{"formula": "reaction Ru(dmbd)(CO)3* + O* → Ru(CO)3* + CH3C(CH2)C(CH3)CH2O* on Ru(10-15)", "case": "dmbd: 2,3-dimethylbutadiene", "xc": "harmonic transition-state theory on rev-vdW-DF2", "remark": "this method missed its lab check on barriers; the barrier may be far too high, as the path may not begin at the reactant's lowest pose", "lg(k_f/s⁻¹) at 200 °C, site-normalised, unit coverages": -6.6, "lg(k_f/s⁻¹) at 300 °C, site-normalised, unit coverages": -3.0, "lg(k_f/s⁻¹) at 400 °C, site-normalised, unit coverages": -0.5, "log10 of the site-normalized backward rate constant in s⁻¹ at unit coverages, 300 °C": -0.6}
{"formula": "splitting of CHNH* into CH* + NH* on the mixed aluminum/ruthenium-terminated RuAl(110) surface", "xc": "harmonic transition-state theory on r2SCAN+rVV10//rev-vdW-DF2", "remark": "the same calculation in rev-vdW-DF2 missed its lab check on barriers; the slab's lower magnetic state isn't used", "log10 k_fwd (s⁻¹) at 200 °C": 5.1, "log10 k_fwd (s⁻¹) at 300 °C": 6.6, "log10 k_fwd (s⁻¹) at 400 °C": 7.6, "log10 of the site-normalized backward rate constant in s⁻¹ at unit coverages, 300 °C": -0.7}
{"formula": "dissociation of adsorbed SiBr2I2 into SiBr2I* and I* on Si-terminated Mo5Si3(110)", "xc": "harmonic transition-state theory on RPBE//rev-vdW-DF2", "remark": "a much lower path may exist; DFT didn't follow the whole path", "log10 k_fwd (s⁻¹) at 200 °C": 1.5, "log10 k_fwd (s⁻¹) at 300 °C": 3.5, "log10 k_fwd (s⁻¹) at 400 °C": 4.9, "log10 of the site-normalized backward rate constant in s⁻¹ at unit coverages, 300 °C": 0.9, "log10 γ at 300 °C, γ = reaction probability per gas-surface collision": -9.4}
{"formula": "reaction Mo(CH2CHCH2)Cp(CO)2* → MoCp(CO)2* + CH2CHCH2* on Mo(321) precovered with 10.8 NH per nm²", "case": "1.67 nm² cell", "xc": "harmonic transition-state theory on r2SCAN+rVV10//rev-vdW-DF2", "remark": "the same calculation in rev-vdW-DF2 missed its lab check on clean surfaces' barriers; an adsorbed state may be short-lived; it may split as it lands; only an estimate, as no saddle converged; may be too fast, as any rise to the separated fragments isn't counted", "log10 k_fwd (s⁻¹) at 200 °C": -0.3, "log10 k_fwd (s⁻¹) at 300 °C": 1.9, "log10 k_fwd (s⁻¹) at 400 °C": 3.4}
{"formula": "IrO(chd)* → Ir(chd)* + O* over the Ir(211) slab", "case": "chd: 1,3-cyclohexadiene", "xc": "harmonic transition-state theory on optB88-vdW//rev-vdW-DF2", "remark": "the same calculation in rev-vdW-DF2 missed its lab check on barriers; an adsorbate's ring lies on the surface, and has nearly left its metal; the saddle has no imaginary mode on a rigid slab", "log10 k_fwd (s⁻¹) at 200 °C": 9.4, "log10 k_fwd (s⁻¹) at 300 °C": 10.0, "log10 k_fwd (s⁻¹) at 400 °C": 10.4}
{"formula": "reaction Ti(cyclo[CCHCHCHCH])(N(CH3)2)3* → Ti(N(CH3)2)3* + cyclo[CCHCHCHCH]* on Si/Ti-terminated C54-TiSi2(131) (axes a < b < c)", "xc": "harmonic transition-state theory on r2SCAN+rVV10//rev-vdW-DF2", "remark": "the same calculation in rev-vdW-DF2 missed its lab check on barriers; an adsorbate's ring lies on the surface, and has nearly left its metal; the barrier may be too low, as DFT didn't follow the whole path", "log10 k_fwd (s⁻¹) at 200 °C": 7.9, "log10 k_fwd (s⁻¹) at 300 °C": 9.0, "log10 k_fwd (s⁻¹) at 400 °C": 9.7}
{"formula": "the reaction SiCl4* → SiCl3* + Cl* on Si-terminated tetragonal WSi2(112) precovered with 4.8 Cl per nm²", "case": "1.24 nm² cell", "xc": "harmonic transition-state theory on rev-vdW-DF2", "remark": "this method missed its lab check on clean surfaces' barriers; the barrier may be too high, as the path starts above the reactants' lowest state; the surface itself rearranges; the layer rearranges into a higher form than its reference, and a lower one may exist", "log10 k_fwd (s⁻¹) at 200 °C": -5.6, "log10 k_fwd (s⁻¹) at 300 °C": -2.5, "log10 k_fwd (s⁻¹) at 400 °C": -0.4, "log10 of the probability of reaction per impinging gas molecule at 300 °C, provided the layer does not block it": -16.4}
{"formula": "reaction Hf(N(CH3)2)3(NH2)(Cp)* → Hf(N(CH3)2)2(NH2)(Cp)* + N(CH3)2* on Hf/N-terminated HfN(100)", "xc": "harmonic transition-state theory on rev-vdW-DF2", "remark": "this method missed its lab check on barriers", "log10 k_fwd (s⁻¹) at 200 °C": 8.6, "log10 k_fwd (s⁻¹) at 300 °C": 9.4, "log10 k_fwd (s⁻¹) at 400 °C": 10.0, "log10 of the site-normalized backward rate constant in s⁻¹ at unit coverages, 300 °C": 2.6}
{"formula": "the reaction Rh(acac)3* → Rh(acac)2* + acac* on Rh(111) precovered with 23.5 B per nm²", "case": "1.57 nm² cell, acac: acetylacetonate", "xc": "harmonic transition-state theory on r2SCAN+rVV10//rev-vdW-DF2", "remark": "the same calculation in rev-vdW-DF2 missed its lab check on clean surfaces' barriers; the surface itself rearranges; the layer has a lower arrangement that the search missed; the energy of spin polarization is rev-vdW-DF2's; the search may have missed a lower arrangement of the layer; DFT didn't follow the whole path; the slab's lower magnetic state isn't used; may be too fast, as any rise to the separated fragments isn't counted", "log10 k_fwd (s⁻¹) at 200 °C": 1.2, "log10 k_fwd (s⁻¹) at 300 °C": 3.2, "log10 k_fwd (s⁻¹) at 400 °C": 4.7}
{"formula": "splitting of adsorbed SiH3Cl into adsorbed SiH3 and one chlorine adatom on Si-terminated NbSi2(10-12) with silicon predeposited at an areal density of 13.7 atoms/nm²", "case": "1.53 nm² cell", "xc": "harmonic transition-state theory on rev-vdW-DF2", "remark": "this method missed its lab check on clean surfaces' barriers; the layer has a lower arrangement that the search missed", "log10 k_fwd (s⁻¹) at 200 °C": 5.7, "log10 k_fwd (s⁻¹) at 300 °C": 6.8, "log10 k_fwd (s⁻¹) at 400 °C": 7.6, "log10 γ at 300 °C, γ = reaction probability per gas-surface collision": -5.0}
{"formula": "the reaction Si2H6* → 2 SiH3* on Si-terminated TaSi2(10-12) precovered with 11.8 Si per nm²", "case": "1.53 nm² cell", "xc": "harmonic transition-state theory on rev-vdW-DF2", "remark": "this method missed its lab check on clean surfaces' barriers", "log10 k_fwd (s⁻¹) at 200 °C": 1.8, "log10 k_fwd (s⁻¹) at 300 °C": 3.5, "log10 k_fwd (s⁻¹) at 400 °C": 4.8, "log10 of the site-normalized backward rate constant in s⁻¹ at unit coverages, 300 °C": -7.9, "log10 γ at 300 °C, γ = reaction probability per gas-surface collision": -7.9}
{"formula": "SiHCH3* dissociation to SiCH3* and H* on Mo/Si-terminated t-MoSi2(110)", "xc": "harmonic transition-state theory on optB88-vdW//rev-vdW-DF2", "remark": "the same calculation in rev-vdW-DF2 missed its lab check on barriers; no saddle was found on the path", "log10 k_fwd (s⁻¹) at 200 °C": 13.0, "log10 k_fwd (s⁻¹) at 300 °C": 13.1, "log10 k_fwd (s⁻¹) at 400 °C": 13.1, "log10 of the site-normalized backward rate constant in s⁻¹ at unit coverages, 300 °C": 12.7}
{"formula": "Al(C2H5)(acac)* → Al(C2H5)* + acac* over the Al-terminated NiAl(100) slab", "case": "acac: acetylacetonate", "xc": "harmonic transition-state theory on RPBE//rev-vdW-DF2", "remark": "the saddle has no imaginary mode on a rigid slab", "log10 k_fwd (s⁻¹) at 200 °C": 6.8, "log10 k_fwd (s⁻¹) at 300 °C": 8.0, "log10 k_fwd (s⁻¹) at 400 °C": 8.9, "log10 of the site-normalized backward rate constant in s⁻¹ at unit coverages, 300 °C": 5.6}
{"formula": "Al–N(CH3)2 bond scission in Al(N(CH3)2)2* giving Al(N(CH3)2)* + N(CH3)2* on Al-terminated Ni2Al3(10-11)", "xc": "harmonic transition-state theory on rev-vdW-DF2", "remark": "this method missed its lab check on barriers", "log10 k_fwd (s⁻¹) at 200 °C": 6.9, "log10 k_fwd (s⁻¹) at 300 °C": 8.1, "log10 k_fwd (s⁻¹) at 400 °C": 9.0, "log10 of the site-normalized backward rate constant in s⁻¹ at unit coverages, 300 °C": 6.5}
{"formula": "reaction AlH2(dmap)* → AlH2* + dmap* on Al/Cu-terminated η2-CuAl(001) (axes b < c < a)", "case": "dmap: 1-dimethylamino-2-propoxide", "xc": "harmonic transition-state theory on optB88-vdW//rev-vdW-DF2", "remark": "the same calculation in rev-vdW-DF2 missed its lab check on barriers", "log10 k_fwd (s⁻¹) at 200 °C": -3.5, "log10 k_fwd (s⁻¹) at 300 °C": -0.4, "log10 k_fwd (s⁻¹) at 400 °C": 1.8, "log10 of the site-normalized backward rate constant in s⁻¹ at unit coverages, 300 °C": 3.5, "log10 γ at 300 °C, γ = reaction probability per gas-surface collision": 0.0}
{"formula": "reaction Al(CH3)2Cl* → Al(CH3)Cl* + CH3* on Al-terminated γ-TiAl(110) precovered with 7.3 Br per nm²", "case": "1.37 nm² cell", "xc": "harmonic transition-state theory on r2SCAN+rVV10//rev-vdW-DF2", "remark": "the same calculation in rev-vdW-DF2 missed its lab check on clean surfaces' barriers; the surface itself rearranges; the layer has a lower arrangement that the search missed; the barrier may be too high, as the path starts above the reactants' lowest state; may include a further rebuilding of the surface; the slab's lower magnetic state isn't used; may be too fast, as any rise to the separated fragments isn't counted", "log10 k_fwd (s⁻¹) at 200 °C": 3.2, "log10 k_fwd (s⁻¹) at 300 °C": 4.6, "log10 k_fwd (s⁻¹) at 400 °C": 5.6}
{"formula": "the reaction SiH3CH3* → SiH2CH3* + H* on Si-terminated Mo3Si(110) precovered with 17.7 Si per nm²", "case": "1.35 nm² cell", "xc": "harmonic transition-state theory on RPBE//rev-vdW-DF2", "remark": "the search may have missed a lower arrangement of the layer; the reactant is unbound in this method, so this means little", "log10 k_fwd (s⁻¹) at 200 °C": 4.0, "log10 k_fwd (s⁻¹) at 300 °C": 5.3, "log10 k_fwd (s⁻¹) at 400 °C": 6.2}
{"formula": "PH3* → PH2* + H* on Cu(111)", "xc": "harmonic transition-state theory on RPBE//rev-vdW-DF2", "log10 k_fwd (s⁻¹) at 200 °C": 5.4, "log10 k_fwd (s⁻¹) at 300 °C": 6.6, "log10 k_fwd (s⁻¹) at 400 °C": 7.5, "log10 of the site-normalized backward rate constant in s⁻¹ at unit coverages, 300 °C": 6.9, "log10 γ at 300 °C, γ = reaction probability per gas-surface collision": -6.7}
{"formula": "the reaction AlCl2F* → AlClF* + Cl* on Al-terminated D023-ZrAl3(110)", "xc": "harmonic transition-state theory on RPBE//rev-vdW-DF2", "log10 k_fwd (s⁻¹) at 200 °C": 11.1, "log10 k_fwd (s⁻¹) at 300 °C": 11.4, "log10 k_fwd (s⁻¹) at 400 °C": 11.7, "log10 of the site-normalized backward rate constant in s⁻¹ at unit coverages, 300 °C": 10.9, "log10 γ at 300 °C, γ = reaction probability per gas-surface collision": 0.0}
{"formula": "the reaction Co(tmeda)Cl* → CoCl* + tmeda* on Co/Si-terminated CoSi(100)", "case": "tmeda: tetramethylethylenediamine", "xc": "harmonic transition-state theory on r2SCAN+rVV10//rev-vdW-DF2", "remark": "the same calculation in rev-vdW-DF2 missed its lab check on barriers; the energy of spin polarization is rev-vdW-DF2's; the slab's lower magnetic state isn't used", "log10 k_fwd (s⁻¹) at 200 °C": 5.5, "log10 k_fwd (s⁻¹) at 300 °C": 7.0, "log10 k_fwd (s⁻¹) at 400 °C": 8.0, "log10 of the site-normalized backward rate constant in s⁻¹ at unit coverages, 300 °C": 8.0}
{"formula": "Si2H6* ⟶ SiH3SiH2* + H* at the Si-terminated (011) facet of RhSi (MnP structure type, lattice constants b < a < c)", "xc": "harmonic transition-state theory on rev-vdW-DF2", "remark": "this method missed its lab check on barriers; further bonds break past the saddle", "log10 k_fwd (s⁻¹) at 200 °C": 13.0, "log10 k_fwd (s⁻¹) at 300 °C": 13.1, "log10 k_fwd (s⁻¹) at 400 °C": 13.1}
{"formula": "formation of cyclo[CCCCCHCH]* and H* from cyclo[CCCCHCHCH]* on the Ti5Si3(0001) facet with Si/Ti termination", "xc": "harmonic transition-state theory on rev-vdW-DF2", "remark": "this method missed its lab check on barriers; the program warned about an electronic state", "log10 k_fwd (s⁻¹) at 200 °C": -9.8, "log10 k_fwd (s⁻¹) at 300 °C": -5.7, "log10 k_fwd (s⁻¹) at 400 °C": -2.8, "log10 of the site-normalized backward rate constant in s⁻¹ at unit coverages, 300 °C": -3.9}
{"formula": "Si(CH3)3(N(C(CH3)(NCH3))(CH3))* → Si(CH3)2(N(C(CH3)(NCH3))(CH3))* + CH3* on the (0001) surface of cobalt", "xc": "harmonic transition-state theory on RPBE//rev-vdW-DF2", "remark": "the reactant is unbound in this method, so this means little", "log10 k_fwd (s⁻¹) at 200 °C": -0.3, "log10 k_fwd (s⁻¹) at 300 °C": 1.8, "log10 k_fwd (s⁻¹) at 400 °C": 3.3}
{"formula": "elementary step SiHCl3(ads) → SiCl3(ads) + H(ads) on CO-precovered (5.7 nm⁻²) δ-Ni2Si(100) with Ni termination, indexed in the b < a < c setting", "case": "1.05 nm² cell", "xc": "harmonic transition-state theory on RPBE//rev-vdW-DF2", "remark": "the layer rearranges into a higher form than its reference, and a lower one may exist; it may split as it lands; may be too fast, as any rise to the separated fragments isn't counted; the reactant is unbound in this method, so this means little", "log10 k_fwd (s⁻¹) at 200 °C": 12.7, "log10 k_fwd (s⁻¹) at 300 °C": 12.9, "log10 k_fwd (s⁻¹) at 400 °C": 13.0}